| crystal | space group | case | theory | C adsorption energy (BEEF-vdW) [eV] | CH3 adsorption energy (BEEF-vdW) [eV] | ΔΔE_ads(C − CH3) from DFT with BEEF-vdW [eV] |
|---|---|---|---|---|---|---|
| NiRhAs | P4/nmm | (111) surface | BEEF-vdW, on RPBE's structures | 2.23 | 0.63 | 1.61 |